Simulation summary

## Y$_5$IrTe$_4$ (space group R$\bar{3}$m)
r2SCAN+rVV10, for the best-conducting or the mean polarisation results
remark: above a zero of ε1 at 1.77 eV that is too damped to count
energy ħω_pl of the lowest plasma resonance (highest-conductivity or mean polarisation): 15.79 eV

## BaPtP (space group P6$_3$/mmc), wavelength: 633, thickness: 10
r2SCAN, for the best-conducting or the mean polarisation results
energy ħω_pl of the lowest plasma resonance (highest-conductivity or mean polarisation): 2.96 eV

## Li$_2$CaBi$_2$ (space group I4/mmm), wavelength: 633, thickness: 10
r2SCAN, for the best-conducting or the mean polarisation results
energy ħω_pl of the lowest plasma resonance (highest-conductivity or mean polarisation): 2.01 eV

## Pt3ZnAl5 (space group I-4m2)
r2SCAN+rVV10, for the best-conducting or the mean polarisation results
energy ħω_pl of the lowest plasma resonance (highest-conductivity or mean polarisation): 17.20 eV

## Sr2Mg2Zn (space group Immm)
r2SCAN, for the best-conducting or the mean polarisation results
energy ħω_pl of the lowest plasma resonance (highest-conductivity or mean polarisation): 9.41 eV

## Zr$_2$B (space group R$\bar{3}$m)
r2SCAN, for the best-conducting or the mean polarisation results
remark: above a zero of ε1 at 0.69 eV that is too damped to count
energy ħω_pl of the lowest plasma resonance (highest-conductivity or mean polarisation): 17.91 eV

## PdHg2 (space group Fm-3m), wavelength: 633, thickness: 10
PBEsol, for the best-conducting or the mean polarisation results
energy ħω_pl of the lowest plasma resonance (highest-conductivity or mean polarisation): 8.46 eV

## Hg$_9$O$_2$ (space group C2/m)
r2SCAN+rVV10, for the best-conducting or the mean polarisation results
remark: above a zero of ε1 at 5.86 eV that is too damped to count
energy ħω_pl of the lowest plasma resonance (highest-conductivity or mean polarisation): 7.01 eV

## Ca2Pd (space group Pnma)
r2SCAN, for the best-conducting or the mean polarisation results
energy ħω_pl of the lowest plasma resonance (highest-conductivity or mean polarisation): 9.16 eV

## BaIn$_6$Ge$_2$ (space group P4/mmm)
r2SCAN, for the best-conducting or the mean polarisation results
energy ħω_pl of the lowest plasma resonance (highest-conductivity or mean polarisation): 11.38 eV

## Sr3Cu3Zn (space group R3m)
r2SCAN, for the best-conducting or the mean polarisation results
energy ħω_pl of the lowest plasma resonance (highest-conductivity or mean polarisation): 5.83 eV

## PtCu$_2$Bi (space group F$\bar{4}$3m), wavelength: 633, thickness: 10
PBEsol, for the best-conducting or the mean polarisation results
energy ħω_pl of the lowest plasma resonance (highest-conductivity or mean polarisation): 12.01 eV

## LiSn$_2$ (space group P4/mmm)
r2SCAN, for the best-conducting or the mean polarisation results
energy ħω_pl of the lowest plasma resonance (highest-conductivity or mean polarisation): 13.72 eV

## BaGa4 (space group I4/mmm)
r2SCAN, for the best-conducting or the mean polarisation results
energy ħω_pl of the lowest plasma resonance (highest-conductivity or mean polarisation): 12.13 eV

## BaN6 (space group P63/m)
r2SCAN, for the best-conducting or the mean polarisation results
remark: above a zero of ε1 at 0.26 eV that is too damped to count
energy ħω_pl of the lowest plasma resonance (highest-conductivity or mean polarisation): 2.48 eV

## SrCa$_2$Hg$_2$ (space group I4/mmm), wavelength: 532, thickness: 10
PBEsol, for the best-conducting or the mean polarisation results
energy ħω_pl of the lowest plasma resonance (highest-conductivity or mean polarisation): 6.88 eV